First-principles data

* CuIrSiS₄ (No. 74), holes: HSE06+SOC Seebeck coefficient at 900 K and a carrier concentration of 1e+18 cm⁻³ 807 μV K⁻¹, Seebeck coefficient at 900 K and a carrier concentration of 1e+19 cm⁻³ 609 μV K⁻¹, Seebeck coefficient at 900 K and a carrier concentration of 1e+20 cm⁻³ 411 μV K⁻¹, Seebeck coefficient at 900 K and a carrier concentration of 1e+21 cm⁻³ 215 μV K⁻¹
* Pt₂S₃ (No. 166), at a temperature of 300 K: r2SCAN+rVV10 50% quantile of the κL-weighted phonon frequency distribution for a 100 nm grain size 90 cm^-1, 90% quantile of the κL-weighted phonon frequency distribution for a 100 nm grain size 150 cm^-1
* Ba2YAg5S6 (C2/m): r²SCAN wavenumber of the most intense infrared band 166 cm^-1, integrated IR intensity (strongest peak) 968 km/mol, total infrared intensity 4275 km/mol, highest polar LO phonon frequency 334 cm^-1
* KLiMnO₂ (No. 12): r2SCAN+U phonon free energy at 50 K 55 meV atom⁻¹, phonon free energy at 100 K 53 meV atom⁻¹, phonon free energy at 200 K 42 meV atom⁻¹, phonon free energy at 298 K 22 meV atom⁻¹, phonon free energy at 600 K -77 meV atom⁻¹, phonon free energy at 1000 K -265 meV atom⁻¹
* BaPt2 (Fd-3m): r²SCAN Drude plasma energy 3.4 eV, root-mean-square Fermi velocity 0.46 ×10⁶ m/s, total DOS at the Fermi level (both spins) 0.43 per eV per atom, electron-phonon coupling parameter λep 0.34, transport electron-phonon coupling constant 0.31, phonon energy at which the cumulative transport electron-phonon coupling reaches half its total 10 meV
* Pd₃P₂S₈ (No. 164), electrons as charge carriers: HSE06+SOC Seebeck coefficient at 900 K and a carrier concentration of 1e+18 cm⁻³ -754 μV K⁻¹, Seebeck coefficient at 900 K and a carrier concentration of 1e+19 cm⁻³ -555 μV K⁻¹, Seebeck coefficient at 900 K and a carrier concentration of 1e+20 cm⁻³ -358 μV K⁻¹, Seebeck coefficient at 900 K and a carrier concentration of 1e+21 cm⁻³ -173 μV K⁻¹
* AuSiP (R3m): r²SCAN wavenumber of the most intense infrared band 477 cm^-1, integrated IR intensity (strongest peak) 260 km/mol, total infrared intensity 363 km/mol, highest polar LO phonon frequency 564 cm^-1
* Ba2CdAs2 (Cmc21), holes: r2SCAN+SOC (remark: The undoped crystal's own electrons and holes change the coefficient by 10 μV/K or more up to 10¹⁸ per cm³ at 900 K, and the second set's often at heavier doping and lower temperature too. Those values hang on the gap, and on giving electrons and holes the same relaxation time. r2SCAN usually makes a gap too narrow. HSE06 gives these bands a gap of 1.03 eV) Seebeck coefficient at 900 K and a carrier concentration of 1e+18 cm⁻³ 436 μV K⁻¹, Seebeck coefficient at 900 K and a carrier concentration of 1e+19 cm⁻³ 423 μV K⁻¹, Seebeck coefficient at 900 K and a carrier concentration of 1e+20 cm⁻³ 242 μV K⁻¹, Seebeck coefficient at 900 K and a carrier concentration of 1e+21 cm⁻³ 102 μV K⁻¹
* ordered Mg₀.₅Zn₀.₅Te (No. 31): r2SCAN+rVV10 (remark: without LO-TO splitting) top zone-centre optical mode 274 cm^-1
* CsSnS₃ (No. 2): r2SCAN and r2SCAN+rVV10 high-frequency dielectric constant 4.69, ionic dielectric constant 3.88, optical refractive index 2.17, birefringence magnitude 0.413, reflectance R (hν < Eg) 0.136, electronic polarizability αe 19.9 Å³ per formula unit
* Pt₃Bi₂Se₂ (No. 199), electrons as charge carriers: r2SCAN+SOC (remark: The undoped crystal's own electrons and holes change the coefficient by 10 μV/K or more up to 10²¹ per cm³ at 300 K, up to 10²¹ at 600 K and up to 10²¹ at 900 K, and the second set's often at heavier doping and lower temperature too. Those values hang on the overlap, and on giving electrons and holes the same relaxation time. r2SCAN can close a real gap. HSE06 gives these bands no gap) Seebeck coefficient at 900 K and a carrier concentration of 1e+18 cm⁻³ -13 μV K⁻¹, Seebeck coefficient at 900 K and a carrier concentration of 1e+19 cm⁻³ -13 μV K⁻¹, Seebeck coefficient at 900 K and a carrier concentration of 1e+20 cm⁻³ -12 μV K⁻¹, Seebeck coefficient at 900 K and a carrier concentration of 1e+21 cm⁻³ -5 μV K⁻¹
* hcp Ti: r²SCAN average linear thermal expansion coefficient at 1000 K 8.3 ppm/K, average linear thermal expansion coefficient at 1300 K 8.6 ppm/K